one K atom on free-standing graphene with a divacancy whose 4 rim atoms are replaced by N and O in turn, where it lands by r²SCAN+rVV10 (remark: this method missed its lab check) => absolute out-of-plane displacement from the sheet mid-plane 1.86 Å
one Hf atom on suspended single-layer 1T-PtSe₂ with a closest-spaced pair of V_Se, one per face, at the saddle point for penetration through the sheet by r²SCAN+rVV10 => absolute out-of-plane displacement from the sheet mid-plane 0.31 Å, net atomic charge of Hf from Bader analysis 1.91 e, Hirshfeld spin moment of Hf 0.13 μ_B, total magnetisation 2 μ_B, closest Hf–Pt distance 2.43 Å, closest Hf–Se distance 2.57 Å
one F atom on free-standing graphene with a six-atom hole (one ring) whose 6 rim atoms each carry one H, as landed by r²SCAN+rVV10 => distance from the centre plane of the sheet 0.21 Å, net atomic charge of F from Bader analysis -0.83 e, magnetic moment in the PAW sphere of F 0.00 μB, shortest distance between the guest F and the H atoms of the sheet 1.80 Å, maximum atomic displacement Δr_max within the membrane 0.06 Å, total magnetization 0.00 μ_B
single Ru atom on freestanding 1H-WSe₂ monolayer with an Se divacancy formed by removing the top and bottom Se atoms of one column, at the saddle point for penetration through the sheet by r²SCAN+rVV10 => absolute out-of-plane displacement from the sheet mid-plane 0.00 Å, net atomic charge of Ru from Bader analysis -0.46 e, Hirshfeld spin moment of Ru 1.03 μ_B, total magnetisation 2 μ_B, closest Ru–W distance 2.29 Å, E_def of the sheet 4.31 eV
one Mn atom on free-standing monolayer h-BN with a four-atom hole (one B and its three neighbours), where it lands by r²SCAN+rVV10 (remark: this method missed its lab check) => absolute out-of-plane displacement from the sheet mid-plane 0.00 Å
single Ag atom on freestanding 1H-TaS₂ monolayer with an S divacancy formed by removing the top and bottom S atoms of one column, at the saddle point for penetration through the sheet by rev-vdW-DF2 => absolute out-of-plane displacement from the sheet mid-plane 0.02 Å, net atomic charge of Ag from Bader analysis -0.52 e, Hirshfeld spin moment of Ag 0.00 μ_B, total magnetisation 0 μ_B, closest Ag–Ta distance 2.53 Å, E_def of the sheet 1.37 eV
single Nb adatom on a defect-free, free-standing h-BN monolayer, adsorbed state, relaxed by r²SCAN+rVV10 (remark: this method missed its lab check) => absolute out-of-plane displacement from the sheet mid-plane 2.37 Å
one Zr atom on free-standing graphene with a divacancy whose 4 rim atoms each carry one H, at the transition state for passing through by r²SCAN+rVV10 => absolute out-of-plane displacement from the sheet mid-plane 0.14 Å, net atomic charge of Zr from Bader analysis 1.73 e, Hirshfeld spin moment of Zr 0.00 μ_B, total magnetisation 0 μ_B, closest Zr–C distance 2.10 Å, closest Zr–H distance 2.14 Å
one K atom on free-standing pristine monolayer InSe, where it lands by r²SCAN+rVV10 (remark: this method missed its lab check) => absolute out-of-plane displacement from the sheet mid-plane 4.94 Å
single Mn atom on freestanding 1H-WS₂ monolayer with an S divacancy formed by removing the top and bottom S atoms of one column, at the saddle point for penetration through the sheet by r²SCAN+rVV10 => absolute out-of-plane displacement from the sheet mid-plane 0.00 Å, net atomic charge of Mn from Bader analysis 0.00 e, Hirshfeld spin moment of Mn 1.90 μ_B, total magnetisation 1 μ_B, closest Mn–W distance 2.08 Å, E_def of the sheet 3.97 eV
single Re atom on freestanding pristine monolayer PtSe₂ in the 1T phase, at the saddle point for penetration through the sheet by r²SCAN+rVV10 => absolute out-of-plane displacement from the sheet mid-plane 0.07 Å, net atomic charge of Re from Bader analysis 0.97 e, Hirshfeld spin moment of Re 0.81 μ_B, total magnetisation 1 μ_B, closest Re–Se distance 2.35 Å, closest Re–Pt distance 2.47 Å
one Cu atom on free-standing monolayer h-BN with a four-atom hole (one N and its three neighbours) whose 6 rim atoms each carry one H, where it lands by r²SCAN+rVV10 (remark: this method missed its lab check) => absolute out-of-plane displacement from the sheet mid-plane 1.97 Å
single Ga atom on freestanding 1H-MoSe₂ monolayer with an Se divacancy formed by removing the top and bottom Se atoms of one column, adsorbed state, relaxed by r²SCAN+rVV10 (remark: this method missed its lab check) => absolute out-of-plane displacement from the sheet mid-plane 2.67 Å
lone rhodium (Rh) atom on free-standing pristine graphene, lattice stretched 2% in both in-plane directions, at the saddle point for penetration through the sheet by r²SCAN+rVV10 => absolute out-of-plane displacement from the sheet mid-plane 0.14 Å, net atomic charge of Rh from Bader analysis 0.48 e, Hirshfeld spin moment of Rh 0.09 μ_B, total magnetisation 1 μ_B, closest Rh–C distance 1.78 Å, E_def of the sheet 12.57 eV
one Cl atom on free-standing graphene with a six-atom hole (one ring) whose 6 rim atoms are replaced by N, where it lands by r²SCAN+rVV10 => distance from the centre plane of the sheet 2.10 Å, net atomic charge of Cl from Bader analysis -0.22 e, magnetic moment in the PAW sphere of Cl 0.54 μB, shortest distance between the guest Cl and the N atoms of the sheet 2.42 Å, maximum atomic displacement Δr_max within the membrane 0.09 Å, total magnetization 1 μ_B
one Ni atom on suspended single-layer 1T-HfS₂ with a closest-spaced pair of V_S, one per face, at the saddle point for penetration through the sheet by r²SCAN+rVV10 => absolute out-of-plane displacement from the sheet mid-plane 0.46 Å, net atomic charge of Ni from Bader analysis -0.68 e, closest Ni–Hf distance 2.42 Å, E_def of the sheet 0.20 eV
one Bi adatom on free-standing monolayer h-BN with a tetravacancy (one N and its three neighbours removed) whose 6 rim atoms each hold one H, adsorbed state, relaxed by r²SCAN+rVV10 (remark: this method missed its lab check) => absolute out-of-plane displacement from the sheet mid-plane 3.30 Å
one Cr atom on free-standing monolayer h-BN with a six-atom hole (one ring), where it lands by r²SCAN+rVV10 (remark: this method missed its lab check) => absolute out-of-plane displacement from the sheet mid-plane 0.01 Å
one Rh adatom on free-standing monolayer h-BN with a tetravacancy (one N and its three neighbours removed) whose 6 rim atoms each hold one H, in the ground-state configuration by r²SCAN+rVV10 => absolute out-of-plane displacement from the sheet mid-plane 1.56 Å, net atomic charge of Rh from Bader analysis 0.03 e, Hirshfeld spin moment of Rh 0.92 μ_B, total magnetisation 1 μ_B, closest Rh–B distance 2.12 Å, closest Rh–N distance 2.29 Å
single Li atom on freestanding pristine monolayer SnS₂ in the 1T phase, adsorbed state, relaxed by r²SCAN+rVV10 (remark: this method missed its lab check) => absolute out-of-plane displacement from the sheet mid-plane 2.80 Å
single Ir atom on freestanding pristine monolayer TiS₂ in the 1T phase, at the saddle point for penetration through the sheet by r²SCAN+rVV10 => absolute out-of-plane displacement from the sheet mid-plane 0.31 Å, net atomic charge of Ir from Bader analysis -0.08 e, Hirshfeld spin moment of Ir 0.12 μ_B, total magnetisation 0.97 μ_B, closest Ir–S distance 2.33 Å, closest Ir–Ti distance 2.35 Å
one W atom on free-standing pristine monolayer 1T-HfS2, where it lands by r²SCAN+rVV10 (remark: this method missed its lab check) => absolute out-of-plane displacement from the sheet mid-plane 2.14 Å
isolated Pd atom on a suspended pristine 1H-NbS₂ monolayer, adsorbed state, relaxed by rev-vdW-DF2 (remark: the same calculation in r2SCAN+rVV10 missed its lab check) => absolute out-of-plane displacement from the sheet mid-plane 2.80 Å
one Fe atom on free-standing monolayer h-BN with a divacancy, at the transition state for passing through by r²SCAN+rVV10 => absolute out-of-plane displacement from the sheet mid-plane 0.00 Å, net atomic charge of Fe from Bader analysis 1.04 e, Hirshfeld spin moment of Fe 3.38 μ_B, total magnetisation 4 μ_B, closest Fe–N distance 1.85 Å, closest Fe–B distance 2.11 Å